compound; space group; case; functional; remark; result
sodalite-type Cd4Al6O12S; -; at T = 300 K; r²SCAN; -; "four-phonon percentage of the total scattering rate of heat-carrying phonons 7; percent of lattice heat conduction due to interband phonon tunneling 3"
MnPd2Cu5; Pbam; -; r2SCAN+SOC; -; "magnetic anisotropy constant K 0.0014 MJ/m³; MCA energy 0.0009 meV per magnetic atom"
tetragonal perovskite BaTiO3; -; S incorporated on the O sublattice, 1b (0.5 0.5 0.04), allowed μi giving the lowest defect E_form; r2SCAN with HSE06 band edges; By its imaginary polar vibration the perfect crystal would distort at 0 K, and these numbers are for the undistorted form; "E_f(q = +3, EF = E_VBM) -1.12 eV; E_f(q = +2, EF = E_VBM) -0.42 eV; E_f(q = +1, EF = E_VBM) 1.28 eV"
MgSn2O5; Cmcm; Mg on Sn's site; r2SCAN with HSE06 band edges; further charges may be stable; zero-phonon line (ZPL) for hole capture at q = -1 1.84 eV
Mg6ZrO8; Fm-3m; Nb on Zr's site; r2SCAN with HSE06 band edges; The perfect crystal gains by a distortion that a defect or a carrier set off in another calculation, so it is probably unstable at 0 K, and these numbers are for the undistorted form; zero-phonon line (ZPL) for hole capture at q = 0 4.50 eV
orthorhombic Cu2GeSe3; Imm2; -; r²SCAN; -; "rms vibrational amplitude of copper along a single axis at T = 298 K 0.127 Å; rms vibrational amplitude of germanium along a single axis at T = 298 K 0.095 Å; rms vibrational amplitude of selenium along a single axis at T = 298 K 0.099 Å"
tetragonal Ag1 Cu2 S4 Sb1; I-42m; -; HSE06+SOC; -; "undoped electrical conductivity over relaxation time along the a axis at 600 K 0.0026 ×10¹⁸ per Ω m s; undoped electrical conductivity over relaxation time along the a axis at 900 K 0.054 ×10¹⁸ per Ω m s; undoped electrical conductivity over relaxation time along the c axis at 600 K 0.0034 ×10¹⁸ per Ω m s; undoped electrical conductivity over relaxation time along the c axis at 900 K 0.067 ×10¹⁸ per Ω m s"
monoclinic Ir1 S2 Se1 Y4; P2/m; Mössbauer hyperfine parameters of 193Ir; r²SCAN; -; "quadrupole splitting (QS) at the Ir site -1.96 mm/s; Ir-site Vzz -12.7 ×10²¹ V/m²; Ir-site field-gradient asymmetry parameter 0.06"
Cs2AgYbCl6; Fm-3m; -; r2SCAN+rVV10; -; "average Bader volume of Cs 37.5 Å^3; average Bader volume of Ag 18.0 Å^3; average Bader volume of Yb 13.6 Å^3; average Bader volume of Cl 30.9 Å^3"
orthorhombic Ba1 Ca2 Zn1; Immm; -; r²SCAN; -; "intraband plasma frequency 2.83 eV; √⟨v_F²⟩ 3.82 ×10⁵ m/s; ρλ 25.8 ×10⁻¹⁶ Ω m²; lowest free-carrier plasma energy 2.62 eV; maximum Drude plasma frequency 3.02 eV; resistivity–mean free path product along the best axis 24.1 ×10⁻¹⁶ Ω m²"
monoclinic Cu1 Nb1 O3; C2/m; Cu on the Nb site, 4h site at (0, 0.2, 0.5), under the most favorable growth conditions for the defect; r2SCAN with HSE06 band edges; -; formation energy for EF in the middle of the band gap 1.18 eV
monoclinic Ca1 Ge2 Ir1 La1; C2/m; -; r²SCAN; -; "Ir-site Vzz 16.9 ×10²¹ V/m²; Ir-site field-gradient asymmetry parameter 0.02; magnitude of the Ir quadrupole coupling constant 333 MHz; highest nuclear quadrupole resonance frequency of iridium 167 MHz"
trigonal Bi1 Cr1 O6 Te1; P-31c; -; r2SCAN+SOC; -; "magnetic anisotropy constant K -0.031 MJ/m³; MCA energy -0.023 meV per magnetic atom"
YPtAg; P-1; -; r²SCAN; -; "Pt-site Vzz 27.5 ×10²¹ V/m²; Pt-site field-gradient asymmetry parameter 0.68"
NaVP2Se6; C2; -; r2SCAN+rVV10 shifted to the HSE06 gap; -; photon energy hν at the 10 per micron onset of direct absorption 2.84 eV
Ca2Rh3IrSi4; P-4m2; -; r²SCAN; -; "magnitude of the Ir quadrupole coupling constant 357 MHz; highest nuclear quadrupole resonance frequency of iridium 178 MHz"
tetragonal Al1 Ni14 P1; P4/mmm; -; r2SCAN+SOC; -; "magnetic anisotropy constant K -0.071 MJ/m³; MCA energy -0.0062 meV per magnetic atom"
rhombohedral Cd1 Mg1 O2; R3m; Ni incorporated on the Mg sublattice; r2SCAN with HSE06 band edges; further charges may be stable; (0/+) level's depth below the conduction band minimum 0.78 eV
tetragonal F4 Fe1 Rb1; P4/mbm; -; r2SCAN+SOC; -; "orbital magnetic moment of iron with spins along c 0.011 μB; μ_orb of Fe (spins ∥ a) 0.012 μB"
monolayer PtSe2 on Re(0001); -; -; r2SCAN+rVV10; -; change in vacuum level upon adsorption of the 2D material -0.151 eV
tetragonal Ag5 Cl8 Cu1; I-4; -; r²SCAN; -; "magnetic Curie temperature 21 K; T_ord (mean field) 25 K; Curie–Weiss temperature 25 K; total magnon bandwidth W_mag 12 meV"
YAuOTe; Cmme; -; r²SCAN; -; "Au-site Vzz -22.7 ×10²¹ V/m²; Au-site field-gradient asymmetry parameter 0.56; magnitude of the Au quadrupole coupling constant 300 MHz; highest nuclear quadrupole resonance frequency of gold 158 MHz"
monoclinic Ca2 La1 Nb1 O6; Pc; Ca vacancy defect, crystallographic site 2a located at 0.23, 0.25, 0.75; r2SCAN with HSE06 band edges; further charges may be stable; "(2−/−) level relative to the valence band maximum 1.19 eV; (2−/−) level's depth below the conduction band minimum 3.91 eV"
tetragonal Al9 Ir2 Y1; I41/amd; -; r²SCAN; -; "Ir-site Vzz 15.4 ×10²¹ V/m²; Ir-site field-gradient asymmetry parameter 0.34; magnitude of the Ir quadrupole coupling constant 304 MHz; highest nuclear quadrupole resonance frequency of iridium 155 MHz"
rhombohedral As2 Eu3 S8; R-3c; -; r2SCAN+U; -; Curie–Weiss temperature 0.41 K
triclinic Cr1 Ge2 S14 Y6; P1; -; r²SCAN; -; lowest magnon velocity 0.30 km/s
monoclinic Al1 Ga1 Mg1 Se2 Te2; C2; -; r2SCAN+rVV10; -; "rms vibrational amplitude of magnesium along a single axis at T = 0 K 0.063 Å; rms vibrational amplitude of gallium along a single axis at T = 0 K 0.045 Å; rms vibrational amplitude of aluminum along a single axis at T = 0 K 0.054 Å; rms vibrational amplitude of tellurium along a single axis at T = 0 K 0.041 Å; rms vibrational amplitude of selenium along a single axis at T = 0 K 0.046 Å"
Sc2FeIrGa4; Amm2; 193Ir Mössbauer spectrum; r²SCAN; -; "quadrupole splitting (QS) at the Ir site 2.32 mm/s; Ir-site Vzz 15.0 ×10²¹ V/m²; Ir-site field-gradient asymmetry parameter 0.03"
monoclinic Au6 In1 Mn1; C2/m; -; r2SCAN+SOC; -; "m_orb(Mn) for M ∥ [1 0 −0.90] -0.003 μB; m_orb(Mn) for M ∥ b 0.001 μB"
Tm on top of AlN(000-1); -; -; r²SCAN; -; interfacial energy per unit area (γ_int) 0.05 J m-2
tetragonal Fe2 P1 Si1 Zr1; I4mm; -; r2SCAN+SOC; -; "orbital magnetic moment of iron with spins along c 0.022 μB; μ_orb of Fe (spins ∥ a) 0.026 μB"
orthorhombic Co3 Ir1 Pt4; Pmma; -; r²SCAN; -; "Ir-site Vzz -5.60 ×10²¹ V/m²; Ir-site field-gradient asymmetry parameter 0.22; magnitude of the Ir quadrupole coupling constant 111 MHz; highest nuclear quadrupole resonance frequency of iridium 55.7 MHz"